First-principles data

* ZnBe$_2$Te$_3$ (Imm2, no. 44), temperature: 300: Boltzmann equation in PET-MAD, on a structure that the potential relaxed and DFT didn't share of the lattice thermal conductivity that is tunnelling between modes at 300 K by the Boltzmann equation in a learned potential 0.38 %, share of the heat-carrying phonons' scattering that is by four-phonon collisions at 300 K by the Boltzmann equation in a learned potential 8.3 %, free path beyond which half of the heat is carried at 300 K by the Boltzmann equation in a learned potential 221.2 nm, lattice thermal conductivity along a at 300 K by the Boltzmann equation in a learned potential 19.95 W/(m K), lattice thermal conductivity along b at 300 K by the Boltzmann equation in a learned potential 24.42 W/(m K), lattice thermal conductivity along c at 300 K by the Boltzmann equation in a learned potential 21.99 W/(m K)
* TlIO3 (R3m): r2SCAN meta-GGA density 6.79 g/cm³, energy above competing phases -8 meV/atom, cohesive energy 2.93 eV/atom; vs lab value: density = 6.8 g/cm³ (trigonal)
* LiCuAsP3 (Pc): r2SCAN+rVV10 density 3.78 g/cm³, energy above competing phases 43 meV/atom, cohesive energy 3.50 eV/atom
* TlSb2O6 (P-31m): a sum over the Fermi surface (r2SCAN on LDA's structure, without spin-orbit coupling) mean plasma frequency 2.66 eV, lowest plasma frequency of any direction 2.50 eV, highest plasma frequency of any direction 2.95 eV, plasma frequency along a 2.50 eV, plasma frequency along b 2.50 eV, plasma frequency along c 2.95 eV
* ScGa$_3$HO$_5$ (C2/m, no. 12): HSE06 hybrid DFT volume 13.2 Å³/atom
* galena (PbS) (Fm-3m), temperature: 300, bands: hse06, carriers: holes, doping: 19: perturbation theory (r2SCAN) electronic permittivity, as AMSET was given it 14.4
* NaAl$_3$O$_6$H$_2$ (R$\bar{3}$m, no. 166): a symmetry test for piezoelectricity largest coupling of a longitudinal thickness vibration 0.0 %, largest longitudinal piezoelectric strain coefficient 0.0 pC/N, size of the longitudinal piezoelectric coefficient d along c 0.0 pC/N, largest longitudinal piezoelectric stress coefficient 0.00 C/m², largest transverse coefficient e31,f of a clamped film 0.00 C/m², largest longitudinal piezoelectric voltage coefficient 0.0 mV m/N
* MnTiO4 (Cmmm), temperature: 300: r2SCAN+U (remark: without scattering by spins) lattice thermal conductivity in its best direction at 300 K by the Boltzmann equation in r2SCAN+U 34.02 W/(m K), mean lattice thermal conductivity with one isotope of each element at 300 K by the Boltzmann equation in r2SCAN+U 24.38 W/(m K), lattice thermal conductivity along a at 300 K by the Boltzmann equation in r2SCAN+U 20.62 W/(m K), lattice thermal conductivity along b at 300 K by the Boltzmann equation in r2SCAN+U 18.07 W/(m K), lattice thermal conductivity along c at 300 K by the Boltzmann equation in r2SCAN+U 34.02 W/(m K)